## WMoSi3C5 (space group R3m), -4.5% biaxial strain in the (0001) plane
vdW-DF-cx results
electronic density of states near the Fermi level (within about 0.2 eV): 0.417 states/eV per atom

## In<sub>3</sub>Te<sub>4</sub> (space group R-3m), +1.5% uniaxial strain along [0001]
HSE06+D3(BJ) results
electronic density of states near the Fermi level (within about 0.2 eV): 0.182 states/eV per atom
ΔE vs. the undeformed cell: 0.853 meV atom⁻¹
uniaxial tensile stress (negative in compression): 0.602 GPa

## TaHf<sub>2</sub>S<sub>4</sub>Se<sub>2</sub> (space group P3m1)
DFT (LDA) results
electronic density of states near the Fermi level (within about 0.2 eV): 0.358 states/eV per atom

## V5Se2 (space group I4/mmm), +4.5% shear strain between [100] and [001]
HSE06+D3(BJ) results
electronic density of states near the Fermi level (within about 0.2 eV): 0.531 states/eV per atom